Computed values

## cubic Rh₂ScZr in Fm3̄m
DFT-HSE06 results
remark: doubtful: it includes the strain energy of another functional's geometry
formation energy: -1.1 eV per atom